Task: estimate the r2SCAN+rVV10 result for K<sub>2</sub>DyTmS<sub>4</sub> (P2/m).
Answer: effective mass of holes in the b direction 0.61 mₑ, hole effective mass along a 0.61 mₑ and hole effective mass perpendicular to the ab plane 3.8 mₑ

Task: estimate the r2SCAN+U+rVV10 result for NaFe<sub>3</sub>Cl<sub>12</sub> (R3c).
Answer: Fe 3d orbital occupancy per atom 5.8, occupied Fe 3d band center relative to the Fermi level -5.23 eV, Cl 3p orbital occupancy per atom 5.4 and occupied Cl 3p band center relative to the Fermi level -1.55 eV

Task: estimate the r2SCAN+U result for Cs2Cu3ThF12 (C2).
Answer: magnitude of the Cu spin magnetic moment with spin-orbit coupling 0.80 μB

Q: What does HSE06 give for C<sub>10</sub>H<sub>22</sub>Cl<sub>4</sub>N<sub>2</sub>Pt (P2<sub>1</sub>/c)?
A: The calculated lowest direct bandgap is 3.92 eV, the bandgap calculated with spin–orbit coupling (SOC) is 3.73 eV and the calculated direct band gap with SOC is 3.73 eV.

Q: What does r2SCAN give for Mg<sub>2</sub>GaPN<sub>4</sub> (Pmn2<sub>1</sub>)?
A: The N 2p orbital occupancy per atom is 4.6 and the N 2p-band center vs. VBM (occupied states) is -2.82 eV.

Task: estimate the r2SCAN+rVV10 result for La<sub>3</sub>Sc<sub>2</sub>Se<sub>7</sub> (C2/m).
Answer: σ<sub>abs</sub>/V for a small spherical nanoparticle in water at λ = 400–700 nm 2.5 μm²/μm³ and σ<sub>abs</sub>/V for a small spherical nanoparticle in water at λ = 700–1350 nm 4.0 μm²/μm³

Task: estimate the r2SCAN+rVV10 result for YCuMgTe<sub>3</sub> (P2<sub>1</sub>/m).
Answer: conduction-band density-of-states effective mass 0.52 mₑ, effective density of states for electrons at T = 300 K 9.4e+18 cm⁻³, energy difference between the first and second conduction bands 0.26 eV, m<sub>h</sub>* 0.38 mₑ, DOS effective mass m*<sub>DOS</sub> (holes) 0.73 mₑ and effective density of states in the valence band at 300 K 1.6e+19 cm⁻³

Task: estimate the r2SCAN result for Sc<sub>2</sub>ZrZn<sub>3</sub> (P4/mmm).
Answer: N(E<sub>F</sub>) 0.64 per eV per atom

Task: estimate the r2SCAN result for LaMg5Ag4 (P4/mmm).
Answer: La 5d orbital occupancy per atom 2.8, occupied La 5d band center relative to the Fermi level -1.17 eV, La 4f orbital occupancy per atom 0.1, occupied La 4f band center relative to the Fermi level -0.65 eV, Ag 4d orbital occupancy per atom 9.9 and occupied Ag 4d band center relative to the Fermi level -5.33 eV

Task: estimate the r2SCAN+rVV10 result for C<sub>40</sub>H<sub>24</sub>CuN<sub>6</sub>O<sub>6</sub> (P-1).
Answer: G-modulus 5.4 GPa, Young's modulus E 14.8 GPa, Poisson ratio 0.36, density 1.53 g/cc, inverse volume compressibility 12.6 GPa and universal elastic anisotropy index 13

Q: What does r2SCAN give for CaPt<sub>2</sub>Si (P6<sub>2</sub>22)?
A: The reflectance dip wavelength is 580 nm and the reflectivity at the bottom of the spectral dip is 39 %.

Q: What does r2SCAN+rVV10 give for KHgAuSe<sub>2</sub> (P2/c)?
A: The energy above the hull (EAH) is 31 meV/atom, the cohesive energy of the solid is 2.75 eV/atom, the density is 7.00 g/cc and the E<sub>form</sub> (SOC) is -0.565 eV/atom.

Task: estimate the r2SCAN result for Y2ScAlC (P4/mmm).
Answer: formation enthalpy -0.57 eV/atom

Task: estimate the r2SCAN result for MgCr<sub>4</sub>S<sub>8</sub> (R-3m).
Answer: elastic constant C<sub>11</sub> 110 GPa, elastic constant C<sub>12</sub> 37.4 GPa, elastic constant C<sub>13</sub> 39.0 GPa, elastic constant C<sub>33</sub> 94.4 GPa, elastic constant C<sub>44</sub> 35.2 GPa and elastic constant C<sub>14</sub> -5.9 GPa

Q: What does r2SCAN give for IrO₆Sr₂Zr (Fm3̄m, #225)?
A: The 450 nm reflectance is 16 %, the 550 nm reflectance is 13 %, the 633 nm reflectance is 11 % and the 650 nm reflectance is 11 %.

Task: estimate the r2SCAN result for Bi<sub>9</sub>Si<sub>6</sub>O<sub>26</sub> (P1).
Answer: density 7.03 g/cc